DFT results

With HISS, we obtain for a near-interface H_i at the Al0.25Ga0.75N(0001)/Al2O3 interface (4.6 Å into the Al0.25Ga0.75N from interface 1, the Ga face, (0001), of Al0.25Ga0.75N against Al2O3, bonded to 1 N at charge +1, bonded to 1 Al + 2 Ga at charge -1) (remark: one site in one model; the H stays a proton, with its electrons on the stack's own atoms; its depth differs with its charge; the same calculation in HSE06 missed its lab check) a disproportionation energy U_eff for 2 D^q → D^(q+1) + D^(q−1), q = 0 of -1.79 eV. With HISS, we obtain for a Si dangling bond (backed by two Si and one O) near the interface of SiO2 on Si(001) (1.3 Å into the Si from interface 1) (remark: one site in one model; the same calculation in HSE06 failed its lab check) a disproportionation energy U_eff for 2 D^q → D^(q+1) + D^(q−1), q = 0 of 1.17 eV. With TASK, we obtain for V_Ge near the fully strained Si0.75Ge0.25/Si(001) heterointerface (7.6 Å into the Si0.75Ge0.25 from interface 1, at a site bonded to 2 Ge + 2 Si) (remark: one site in one model; a nearby site is lower; a lower state of another sort isn't counted; the same calculation in HSE06 missed its lab check) a disproportionation energy U_eff for 2 D^q → D^(q+1) + D^(q−1), q = -1 of -0.01 eV. With r²SCAN, we obtain for interstitial carbon near the 4H-SiC(11-20)/SiO2 interface (6.4 Å into the 4H-SiC from interface 1, bonded to 1 C + 2 Si at charge +2, bonded to 1 C + 3 Si at charge -2) (remark: one site in one model; the same calculation in HSE06 missed its lab check) a disproportionation energy U_eff for 2 D^q → D^(q+1) + D^(q−1), q = +1 of 0.62 eV, a disproportionation energy U_eff for 2 D^q → D^(q+1) + D^(q−1), q = 0 of 0.90 eV and a disproportionation energy U_eff for 2 D^q → D^(q+1) + D^(q−1), q = -1 of 0.28 eV. With HSE06 (relaxed in HSE06), we obtain for O-site N in amorphous Ga-Zn mixed oxide ([Ga]:[Zn] = 1:1) (at an O site originally bonded to Ga at 1.84 Å, Ga at 1.86 Å, Zn at 1.94 Å) (remark: a learned potential made the glass; not checked against measurements, and a related check on crystals missed; one site in one model) an effective U of the defect of 0.62 eV. With r²SCAN, we obtain for a defect of charge +2 consisting of holes self-trapped as a peroxide in amorphous InGaZnO4 obtained by cooling at 270 kelvin per picosecond (on atoms within a few Å of an O site at the top of the valence band, originally bonded to Ga at 1.86 Å, Zn at 1.93 Å, In at 2.09 Å) (remark: a learned potential made the glass; not checked against measurements, and a related check on crystals missed; a single hole may be bound too weakly; one site in one model; the holes would rather be in the valence band) an effective U of the defect of 0.07 eV. Calculations on a self-trapped-hole peroxide center with net charge +2 in amorphous In-Zn mixed oxide ([In]:[Zn] = 1:1) (on atoms within a few Å of an O site at the top of the valence band, originally bonded to Zn at 1.97 Å, Zn at 2.05 Å, In at 2.15 Å, In at 2.19 Å) with DD-PBE0 (remark: a learned potential made the glass; not checked against measurements, and a related check on crystals missed; a single hole may be bound too weakly; one site in one model; includes a lasting rearrangement of the glass; a lower form of another sort isn't counted) yield an effective U of the defect of -1.26 eV. Calculations on interstitial O in amorphous In-Ga-Zn oxide (In:Ga:Zn = 1:4:1) (at a site where it rests at charge 0 as a peroxide ion, with O bonded to Ga at 1.89 Å, In at 2.11 Å, and O bonded to Ga at 1.94 Å, Zn at 2.10 Å) with r²SCAN (remark: a learned potential made the glass; not checked against measurements, and a related check on crystals missed; a single hole may be bound too weakly; one site in one model) yield an effective U of the defect of 0.06 eV. Calculations on the N_O defect in amorphous In2O3 (at an O site originally bonded to In at 2.06 Å, In at 2.13 Å, In at 2.21 Å, In at 2.44 Å) with r²SCAN (remark: a learned potential made the glass; not checked against measurements, and a related check on crystals missed; a single hole may be bound too weakly; one site in one model; in a larger cell the conduction band may take its electrons) yield an effective U of the defect of -0.13 eV. With DD-PBE0, we obtain for O-site N in amorphous In-Zn mixed oxide ([In]:[Zn] = 2:1) (at an O site originally bonded to Zn at 1.94 Å, Zn at 2.03 Å, In at 2.19 Å, In at 2.20 Å) (remark: a learned potential made the glass; not checked against measurements, and a related check on crystals missed; a single hole may be bound too weakly; one site in one model) an effective U of the defect of -0.14 eV. Calculations on interstitial O in amorphous In-Ga-Zn oxide (In:Ga:Zn = 2:1:3) (at a site where it rests at charge 0 as a peroxide ion, with O bonded to In at 2.09 Å, In at 2.19 Å, and O bonded to In at 2.20 Å, Zn at 2.24 Å) with HISS (remark: a learned potential made the glass; not checked against measurements, and a related check on crystals missed; a single hole may be bound too weakly; one site in one model) yield an effective U of the defect of -0.13 eV. Calculations on O interstitial in amorphous In-Ga-Zn-O (In:Ga:Zn = 3:2:1) (at a site where it rests at charge 0 as a peroxide ion, with O bonded to In at 2.35 Å, In at 2.38 Å, In at 2.44 Å, and O bonded to In at 2.13 Å, In at 2.17 Å, In at 2.43 Å) with HSE06 (remark: a learned potential made the glass; not checked against measurements, and a related check on crystals missed; a single hole may be bound too weakly; one site in one model) yield an effective U of the defect of -0.06 eV. Calculations on interstitial O atom in the vicinity of the a-HfO2/a-InGaZn4O7 interface (1.2 Å into the amorphous HfO2 from interface 1, bonded to 2 O at charge +2, bonded to 2 Hf + 1 Zn at charge -2) with HISS (remark: one site in one model; includes a wider rearrangement of the stack; the defect moves or rebonds away from this site; the same calculation in HSE06 missed its lab check) yield a disproportionation energy U_eff for 2 D^q → D^(q+1) + D^(q−1), q = -1 of -0.67 eV. Calculations on an O vacancy near the interface of amorphous HfO2 on amorphous InGa3Zn2O8 (2.0 Å into the amorphous HfO2 from interface 2, at a site bonded to 3 Hf) with HISS (remark: one site in one model; not converged with the cell's size; a charge may be bound only by the small cell; a lower structure may be missing; the same calculation in HSE06 missed its lab check) yield a disproportionation energy U_eff for 2 D^q → D^(q+1) + D^(q−1), q = +1 of -0.02 eV. With HISS, we obtain for O-site N in amorphous In-Ga mixed oxide ([In]:[Ga] = 1:1) (at an O site originally bonded to Ga at 1.88 Å, Ga at 1.93 Å, In at 2.17 Å) (remark: a learned potential made the glass; not checked against measurements, and a related check on crystals missed; a single hole may be bound too weakly; one site in one model) an effective U of the defect of -0.27 eV. With HSE06 (relaxed in HSE06), we obtain for interstitial O in amorphous In-Ga oxide (In:Ga = 1:5) (at a site where it rests at charge 0 as a peroxide ion, with O bonded to Ga at 1.97 Å, Ga at 2.01 Å, and O bonded to Ga at 1.92 Å, Ga at 2.02 Å) (remark: a learned potential made the glass; not checked against measurements, and a related check on crystals missed; one site in one model) an effective U of the defect of -1.36 eV. Calculations on O-site N in amorphous In-Ga mixed oxide ([In]:[Ga] = 3:1) (at an O site originally bonded to In at 2.15 Å, In at 2.16 Å, In at 2.17 Å, In at 2.21 Å) with HISS (remark: a learned potential made the glass; not checked against measurements, and a related check on crystals missed; a single hole may be bound too weakly; one site in one model; includes a lasting rearrangement of the glass) yield an effective U of the defect of -0.05 eV. Calculations on self-trapped holes (a peroxide at charge +2) in amorphous In-Zn oxide (In:Zn = 1:2) (on atoms within a few Å of an O site at the top of the valence band, originally bonded to Zn at 1.99 Å, In at 2.12 Å, In at 2.41 Å, Zn at 2.49 Å) with HISS (remark: a learned potential made the glass; not checked against measurements, and a related check on crystals missed; a single hole may be bound too weakly; one site in one model; includes a lasting rearrangement of the glass; a lower form of another sort isn't counted) yield an effective U of the defect of -0.98 eV. With HISS, we obtain for a silicon vacancy (V_Si) near the interface of SiO2 with (001)-oriented Si0.75Ge0.25 coherently strained to silicon (0.6 Å into the Si0.75Ge0.25 from interface 2, at a site bonded to 2 O + 2 Si) (remark: one site in one model; includes a wider rearrangement of the stack; not converged with the cell's size; the same calculation in HSE06 missed its lab check) a disproportionation energy U_eff for 2 D^q → D^(q+1) + D^(q−1), q = 0 of 1.74 eV and a disproportionation energy U_eff for 2 D^q → D^(q+1) + D^(q−1), q = -1 of -0.82 eV. With TASK, we obtain for oxygen vacancy near the a-Al2O3/a-InGaZnO4 interface (0.2 Å into the amorphous InGaZnO4 from interface 1, at a site bonded to 1 Al + 1 Ga + 1 Zn) (remark: one site in one model; a lower structure may be missing; the same calculation in HSE06 missed its lab check) a disproportionation energy U_eff for 2 D^q → D^(q+1) + D^(q−1), q = +1 of -0.91 eV. Calculations on O interstitial in amorphous In-Ga-Zn-O (In:Ga:Zn = 5:1:6) (at a site where it rests at charge 0 as a peroxide ion, with O bonded to Zn at 2.05 Å, Zn at 2.16 Å, In at 2.22 Å, and O bonded to Zn at 1.94 Å, Zn at 2.24 Å, In at 2.32 Å, Zn at 2.46 Å) with HISS (remark: a learned potential made the glass; not checked against measurements, and a related check on crystals missed; a single hole may be bound too weakly; one site in one model) yield an effective U of the defect of -1.05 eV. Calculations on O-site N in amorphous In-Zn mixed oxide ([In]:[Zn] = 5:1) (at an O site originally bonded to Zn at 1.90 Å, In at 2.09 Å, In at 2.22 Å) with HSE06 (remark: a learned potential made the glass; not checked against measurements, and a related check on crystals missed; a single hole may be bound too weakly; one site in one model) yield an effective U of the defect of 0.21 eV. Calculations on substitutional N at the O site in a-InGaZnO with In:Ga:Zn = 4:2:3 (at an O site originally bonded to In at 2.07 Å, In at 2.10 Å, In at 2.17 Å) with HSE06 (remark: a learned potential made the glass; not checked against measurements, and a related check on crystals missed; a single hole may be bound too weakly; one site in one model) yield an effective U of the defect of 0.30 eV. Calculations on interstitial O2 in amorphous In-Ga-O (In:Ga = 2:1) (at a site beside a void where it rests at charge 0 as a triplet O2 molecule, with O bonded to no metal, and O bonded to In at 2.62 Å) with DD-PBE0 (remark: a learned potential made the glass; not checked against measurements, and a related check on crystals missed; one site in one model) yield an effective U of the defect of -0.12 eV. With r²SCAN, we obtain for O-site N in amorphous Ga-Zn mixed oxide ([Ga]:[Zn] = 5:1) (at an O site originally bonded to Ga at 1.83 Å, Ga at 1.84 Å, Ga at 1.92 Å) (remark: a learned potential made the glass; not checked against measurements, and a related check on crystals missed; a single hole may be bound too weakly; one site in one model) an effective U of the defect of 0.23 eV. With HSE06 (relaxed in HSE06), we obtain for O at an interstitial site in a-Ga2O3 (at a site where it rests at charge 0 as a peroxide ion, with O bonded to Ga at 1.93 Å, Ga at 1.96 Å, and O bonded to Ga at 2.03 Å, Ga at 2.12 Å) (remark: a learned potential made the glass; not checked against measurements, and a related check on crystals missed; one site in one model; a lower form of another sort isn't counted) an effective U of the defect of -1.07 eV. With HISS, we obtain for O interstitial in amorphous In-Ga-Zn-O (In:Ga:Zn = 4:1:1) (at a site where it rests at charge 0 as a peroxide ion, with O bonded to In at 2.22 Å, In at 2.30 Å, In at 2.30 Å, and O bonded to In at 2.16 Å, In at 2.17 Å) (remark: a learned potential made the glass; not checked against measurements, and a related check on crystals missed; a single hole may be bound too weakly; one site in one model; includes a lasting rearrangement of the glass) an effective U of the defect of -1.02 eV. Calculations on O vacancy in the vicinity of the a-InGaZnO4/a-SiO2 interface (model no. 2) (1.8 Å into the amorphous SiO2 from interface 2, at a site bonded to 1 In + 1 Si) with r²SCAN (remark: one site in one model; not converged with the cell's size; the same calculation in HSE06 missed its lab check) yield a disproportionation energy U_eff for 2 D^q → D^(q+1) + D^(q−1), q = +1 of -0.98 eV. Calculations on O at an interstitial site in amorphous Ga-Zn oxide (Ga:Zn = 1:5 at. ratio) (at a site where it rests at charge 0 as a peroxide ion, with O bonded to Zn at 1.94 Å, Zn at 2.00 Å, and O bonded to Zn at 1.96 Å, Zn at 1.97 Å) with HSE06 (remark: a learned potential made the glass; not checked against measurements, and a related check on crystals missed; a single hole may be bound too weakly; one site in one model) yield an effective U of the defect of -0.57 eV. With HISS, we obtain for H interstitial near the interfaces of HfO2 on SiO2 on Si(110) (0.1 Å into the amorphous SiO2 from interface 3, the second interface of SiO2 with HfO2, bonded to 1 O at charge +1, bonded to 2 Hf at charge -1) (remark: one site in one model; the same calculation in HSE06 missed its lab check) a disproportionation energy U_eff for 2 D^q → D^(q+1) + D^(q−1), q = 0 of -2.59 eV. Calculations on an O vacancy near the interface of amorphous HfO2 on monolayer WS2 (3.2 Å into the amorphous HfO2 from interface 1, at a site bonded to 3 Hf) with HSE06+D3(BJ) (remark: one site in one model; a lower structure may be missing; this method missed its lab check) yield a disproportionation energy U_eff for 2 D^q → D^(q+1) + D^(q−1), q = +1 of 0.96 eV. Calculations on N on O's site in amorphous In-Ga-Zn oxide (In:Ga:Zn = 2:3:1) (at an O site originally bonded to Ga at 1.84 Å, Ga at 1.87 Å, In at 2.07 Å) with HSE06 (relaxed in HSE06) (remark: a learned potential made the glass; not checked against measurements, and a related check on crystals missed; one site in one model; the glass itself moved as HSE06 relaxed it) yield an effective U of the defect of 0.61 eV.